1. F atom adsorbed on the clean Ni(100) surface, coverage 1.04 per nm²: r2SCAN+rVV10 net Bader charge of the adsorbate -0.72 e, change in work function on adsorption (ΔΦ) 0.05 eV, magnitude of the net Hirshfeld spin moment on the adsorbate 0.09 μ_B
2. adsorbed CH3C(CH)CH3 on Ru(10-11): rev-vdW-DF2 net Bader charge of the adsorbate -0.41 e, work function change upon adsorption at one adsorbate per 0.93 nm² -0.71 eV, wavenumber of the stiffest harmonic adsorbate mode 3020 cm⁻¹
3. clean Si0.5Ge0.5(100)-p(2×2) with buckled dimers and adsorbed SiHCl3, coverage 0.82 per nm², intact: r2SCAN+rVV10 (remark: one random arrangement of the alloy; at best metastable, as a reacted form is lower in r2SCAN+rVV10) net Bader charge of the adsorbate -0.04 e, E_vac(after adsorption) − E_vac(before adsorption) -0.09 eV
4. adsorbed NHN on W(110): rev-vdW-DF2 net Bader charge of the adsorbate -1.36 e, work function change upon adsorption at one adsorbate per 1.14 nm² -0.29 eV, wavenumber of the stiffest harmonic adsorbate mode 3347 cm⁻¹
5. Ti(NH2) on N/Ti-terminated TiN(100): rev-vdW-DF2 net Bader charge of the adsorbate 0.24 e, work function change upon adsorption at one adsorbate per 1.07 nm² -0.12 eV, wavenumber of the stiffest harmonic adsorbate mode 3415 cm⁻¹
6. SiMe3Cl adsorbed on bare Cu(100), coverage 0.99 per nm², intact: r2SCAN+rVV10 net Bader charge of the adsorbate -0.02 e, change in work function on adsorption (ΔΦ) -1.05 eV
7. MoO adsorbed on Mo(110): rev-vdW-DF2 net Bader charge of the adsorbate -0.90 e, work function change upon adsorption at one adsorbate per 1.12 nm² -0.36 eV, wavenumber of the stiffest harmonic adsorbate mode 441 cm⁻¹
8. Si(100)-(2×1) with one H on each dimer atom and adsorbed H2Se, coverage 0.85 per nm², intact: r2SCAN+rVV10 net Bader charge of the adsorbate 0.00 e, E_vac(after adsorption) − E_vac(before adsorption) 0.04 eV
9. TiF2 on the Si-terminated C49-TiSi2(021) surface (a < c < b): rev-vdW-DF2 (remark: the surface itself rearranges) net Bader charge of the adsorbate 0.25 e, work function change upon adsorption at one adsorbate per 1.36 nm² 0.20 eV, wavenumber of the stiffest harmonic adsorbate mode 692 cm⁻¹
10. CH3CNHCH2 on Ni-terminated δ-Ni2Si(100), indexed with b < a < c: rev-vdW-DF2 net Bader charge of the adsorbate -0.14 e, work function change upon adsorption at one adsorbate per 1.05 nm² -0.93 eV, wavenumber of the stiffest harmonic adsorbate mode 3324 cm⁻¹
11. BuSH adsorbed on bare cubic TaN(100), distorted, coverage 0.65 per nm², intact: r2SCAN+rVV10 (remark: the thin slab distorts; the surface is metastable, as it has a lower form) net Bader charge of the adsorbate -0.03 e, change in work function on adsorption (ΔΦ) -0.57 eV
12. SiMe2(NMe2)2 adsorbed on fluorinated monoclinic HfO2(001), with 7.6 bridging F per nm², coverage 0.95 per nm², intact: r2SCAN+rVV10 (remark: one of several forms of this termination; the surface is metastable, as it has a lower form) net Bader charge of the adsorbate 0.15 e, E_vac(after adsorption) − E_vac(before adsorption) -1.12 eV
13. HCOOH adsorbed on the clean Rh(111) surface, coverage 1.01 per nm², intact: r2SCAN+rVV10 (remark: at best metastable, as a reacted form is lower in r2SCAN+rVV10) net Bader charge of the adsorbate -0.02 e, change in work function on adsorption (ΔΦ) -0.68 eV
14. CHF3/wz-ZnO(10-10), hydroxylated (terminal OH: 3.0 nm⁻², bridging OH: 3.0 nm⁻², H2O: 3.0 nm⁻²), coverage 0.75 per nm², intact: r2SCAN+rVV10 net Bader charge of the adsorbate -0.02 e, E_vac(after adsorption) − E_vac(before adsorption) 0.06 eV
15. SiHBr adsorbed on Mo/Si-terminated tetragonal MoSi2(110): rev-vdW-DF2 (remark: some starts fell apart, so it may be short-lived) net Bader charge of the adsorbate -0.44 e, work function change upon adsorption at one adsorbate per 1.25 nm² 0.22 eV, wavenumber of the stiffest harmonic adsorbate mode 1496 cm⁻¹
16. H2O adsorbed on amorphous Al2O3 with 7.2 F per nm², coverage 0.90 per nm², intact: r2SCAN+rVV10 (remark: one small patch, and a learned potential made the glass; the surface is metastable, as it has a lower form; a bond of the surface opens) net Bader charge of the adsorbate 0.02 e, E_vac(after adsorption) − E_vac(before adsorption) -0.48 eV
17. CO(ads) on (Co,Si)-terminated CoSi(100) with SiCl(ads) already present at 8.5 nm⁻², 1.17 nm² cell: rev-vdW-DF2 (remark: the layer rearranges into a higher form than its reference, and a lower one may exist; the search may have missed a lower arrangement of the layer) net Bader charge of the adsorbate -0.24 e, ΔΦ_ads 0.06 eV, wavenumber of the stiffest harmonic adsorbate mode 1990 cm⁻¹
18. O2 adsorbed on Co(0001), with a full layer of H in fcc hollows, coverage 1.19 per nm², intact: r2SCAN+rVV10 (remark: at best metastable, as a reacted form is lower in r2SCAN+rVV10) net Bader charge of the adsorbate -0.02 e, change in work function on adsorption (ΔΦ) 0.02 eV, magnitude of the net Hirshfeld spin moment on the adsorbate 1.98 μ_B
19. AlMe3 adsorbed on bare anatase TiO2(101), coverage 0.86 per nm², intact: r2SCAN+rVV10 net Bader charge of the adsorbate 0.24 e, E_vac(after adsorption) − E_vac(before adsorption) 0.16 eV
20. CH2CNCH on Al/Ir-terminated IrAl(110): rev-vdW-DF2 net Bader charge of the adsorbate -0.70 e, work function change upon adsorption at one adsorbate per 1.02 nm² -0.35 eV, wavenumber of the stiffest harmonic adsorbate mode 3033 cm⁻¹
21. NH2 adsorbed on GaN(0001), with NH2 on three in four of the top Ga atoms and NH3 on the rest, coverage 0.95 per nm², intact: r2SCAN+rVV10 (remark: the slab has an unscreened polarization field) net Bader charge of the adsorbate -0.06 e, E_vac(after adsorption) − E_vac(before adsorption) -0.04 eV, magnitude of the net Hirshfeld spin moment on the adsorbate 0.89 μ_B
22. PF2 on Ni/Si-terminated NiSi(111): rev-vdW-DF2 net Bader charge of the adsorbate -0.64 e, work function change upon adsorption at one adsorbate per 1.16 nm² 0.05 eV, wavenumber of the stiffest harmonic adsorbate mode 778 cm⁻¹
23. SiCl2 adsorbed on Ir(111)-(2×2)-O with 0.25 ML O in fcc hollows, coverage 0.98 per nm², intact: r2SCAN+rVV10 (remark: a bond of the surface opens) net Bader charge of the adsorbate 1.39 e, change in work function on adsorption (ΔΦ) 0.12 eV
24. SiCl4 adsorbed on the clean Pt(111) surface, coverage 0.94 per nm², intact: r2SCAN+rVV10 (remark: partly dissociated, with a bond stretched by over 18%; at best metastable, as a reacted form is lower in r2SCAN+rVV10) net Bader charge of the adsorbate 0.20 e, change in work function on adsorption (ΔΦ) -0.11 eV